Computed values

According to harmonic transition-state theory on optB88-vdW//rev-vdW-DF2, the reaction AlCpI2* → AlCpI* + I* on Al-terminated D023-ZrAl3(110) (remark: the same calculation in rev-vdW-DF2 missed its lab check on barriers) has a lg(k$_{fwd}$/s⁻¹) at 200 °C of 11.6, a lg(k$_{fwd}$/s⁻¹) at 300 °C of 11.8, a lg(k$_{fwd}$/s⁻¹) at 400 °C of 11.9, a log10 k$_{b}$ (s⁻¹ per site, unit coverages) at 300 °C of 9.2 and a log10 of the reaction probability per gas-surface collision at 300 °C of 0.0.

According to harmonic transition-state theory on optB88-vdW//rev-vdW-DF2, the step AlCl3* → AlCl2* + Cl* on Cl-precovered CoAl(110) (Al/Co termination, 6.6 Cl nm⁻²) (simulation cell of 0.91 nm² in the surface plane) (remark: the same calculation in rev-vdW-DF2 missed its lab check on clean surfaces' barriers; the layer rearranges into a higher form than its reference, and a lower one may exist; an adsorbed state may be short-lived; the saddle has no imaginary mode on a rigid slab; may be too fast, as any rise to the separated fragments isn't counted) has a lg(k$_{fwd}$/s⁻¹) at 200 °C of 5.1, a lg(k$_{fwd}$/s⁻¹) at 300 °C of 6.4 and a lg(k$_{fwd}$/s⁻¹) at 400 °C of 7.3.

At the harmonic transition-state theory on RPBE//rev-vdW-DF2 level, the reaction Si3H8* → SiH3SiH2SiH2* + H* on Si-terminated PtSi(011) (axes b < a < c) precovered with 3.8 CH3 per nm² (1.58 nm² of surface per periodic cell) (remark: the reactant is unbound in this method, so this means little) shows a lg(k$_{fwd}$/s⁻¹) at 200 °C of 4.3, a lg(k$_{fwd}$/s⁻¹) at 300 °C of 5.5 and a lg(k$_{fwd}$/s⁻¹) at 400 °C of 6.4.

At the harmonic transition-state theory on optB88-vdW//rev-vdW-DF2 level, N$_{2}$O* → NO* + N* on Mo(110) precovered with 4.5 N(CH$_{3}$)$_{2}$/nm² (1.12 nm² of surface per periodic cell) (remark: the same calculation in rev-vdW-DF2 missed its lab check on clean surfaces' barriers; an adsorbed state may be short-lived; it may split as it lands; the layer rearranges into a higher form than its reference, and a lower one may exist; no saddle, as the path falls straight to the products) shows a lg(k$_{fwd}$/s⁻¹) at 200 °C of 12.6, a lg(k$_{fwd}$/s⁻¹) at 300 °C of 12.8 and a lg(k$_{fwd}$/s⁻¹) at 400 °C of 13.0.

According to harmonic transition-state theory on optB88-vdW//rev-vdW-DF2, the elementary step cyclo[CH(SiI$_{2}$)CHCHCHCH]* → cyclo[CH(SiI)CHCHCHCH]* + I* on ScSi(010) (Sc/Si termination, lattice parameters c < a < b) (remark: the same calculation in rev-vdW-DF2 missed its lab check on barriers; only an estimate, as no saddle converged) has a lg(k$_{fwd}$/s⁻¹) at 200 °C of 11.7, a lg(k$_{fwd}$/s⁻¹) at 300 °C of 11.9, a lg(k$_{fwd}$/s⁻¹) at 400 °C of 12.1 and a log10 k$_{b}$ (s⁻¹ per site, unit coverages) at 300 °C of 6.0.

According to harmonic transition-state theory on r2SCAN+rVV10//rev-vdW-DF2, the reaction Hf(cyclo[CCHCHCHCH])(N(CH3)2)3* → Hf(N(CH3)2)3* + cyclo[CCHCHCHCH]* on Si-terminated HfSi(210) (axes b < c < a) (remark: the same calculation in rev-vdW-DF2 missed its lab check on barriers; an adsorbate's ring lies on the surface, and has nearly left its metal) has a lg(k$_{fwd}$/s⁻¹) at 200 °C of 1.6, a lg(k$_{fwd}$/s⁻¹) at 300 °C of 3.4 and a lg(k$_{fwd}$/s⁻¹) at 400 °C of 4.6.

At the harmonic transition-state theory on RPBE//rev-vdW-DF2 level, the reaction CH3NH* → CH3N* + H* on Pt(111) shows a lg(k$_{fwd}$/s⁻¹) at 200 °C of 2.3, a lg(k$_{fwd}$/s⁻¹) at 300 °C of 4.3, a lg(k$_{fwd}$/s⁻¹) at 400 °C of 5.7 and a log10 k$_{b}$ (s⁻¹ per site, unit coverages) at 300 °C of 1.2.

According to harmonic transition-state theory on rev-vdW-DF2, CH$_{3}$CH* + O* → CH$_{2}$CH* + OH* on Rh(100) (remark: this method missed its lab check on barriers; a lower path, on which other bonds change too, may exist) has a log10(k$_{f}$/s⁻¹) at 200 °C, per site at unit coverages of 1.5, a log10(k$_{f}$/s⁻¹) at 300 °C, per site at unit coverages of 3.4, a log10(k$_{f}$/s⁻¹) at 400 °C, per site at unit coverages of 4.7 and a log10 k$_{b}$ (s⁻¹ per site, unit coverages) at 300 °C of 1.3.

According to harmonic transition-state theory on r2SCAN+rVV10//rev-vdW-DF2, SiHCl$_{3}$* → SiHCl$_{2}$* + Cl* on the Si-terminated TaSi$_{2}$(10$\bar{1}$2) surface with 7.9 CH$_{3}$O/nm² preadsorbed (1.53 nm² of surface per periodic cell) (remark: the same calculation in rev-vdW-DF2 missed its lab check on clean surfaces' barriers; the surface itself rearranges; the layer rearranges into a lower form than its reference; an adsorbed state may be short-lived; the layer has a lower arrangement that the search missed; counts from the reactant's rearranged layer; the top may be too high, as its layer is in a higher form than the reactant's; the search may have missed a lower arrangement of the layer; may include a further rebuilding of the surface; the barrier may be too low, as DFT didn't follow the whole path) has a lg(k$_{fwd}$/s⁻¹) at 200 °C of 2.3, a lg(k$_{fwd}$/s⁻¹) at 300 °C of 4.2 and a lg(k$_{fwd}$/s⁻¹) at 400 °C of 5.6.

At the harmonic transition-state theory on RPBE//rev-vdW-DF2 level, the reaction CH3CNHCH2* → CH3CNHCH* + H* on Co/Si-terminated CoSi2(110) shows a lg(k$_{fwd}$/s⁻¹) at 200 °C of 7.3, a lg(k$_{fwd}$/s⁻¹) at 300 °C of 8.4, a lg(k$_{fwd}$/s⁻¹) at 400 °C of 9.2 and a log10 k$_{b}$ (s⁻¹ per site, unit coverages) at 300 °C of 9.6.

At the harmonic transition-state theory on optB88-vdW//rev-vdW-DF2 level, the reaction RuH2(PF3)4* → RuH(PF3)4* + H* on Al-terminated RuAl(100) precovered with 13.6 H per nm² (1.61 nm² cell) (remark: the same calculation in rev-vdW-DF2 missed its lab check on clean surfaces' barriers; an adsorbed state may be short-lived; it may split as it lands; only an estimate, as no saddle converged; may be too fast, as any rise to the separated fragments isn't counted) shows a lg(k$_{fwd}$/s⁻¹) at 200 °C of 12.9, a lg(k$_{fwd}$/s⁻¹) at 300 °C of 12.8 and a lg(k$_{fwd}$/s⁻¹) at 400 °C of 12.8.

At the harmonic transition-state theory on optB88-vdW//rev-vdW-DF2 level, the step SiH$_{3}$Cl* → SiH$_{3}$* + Cl* on Cp-precovered CoSi(100) (Co/Si termination, 1.9 Cp nm⁻²) (1.56 nm² of surface per periodic cell) (remark: the same calculation in rev-vdW-DF2 missed its lab check on clean surfaces' barriers; it may split as it lands; the barrier may be too high, as the path starts above the reactants' lowest state) shows a lg(k$_{fwd}$/s⁻¹) at 200 °C of 7.0, a lg(k$_{fwd}$/s⁻¹) at 300 °C of 8.0 and a lg(k$_{fwd}$/s⁻¹) at 400 °C of 8.7.